At the DFT-PBE level, CaNH (P21/m) shows a D_calc of 2.64 g/cm^3 and a cohesion energy of 3.92 eV/atom.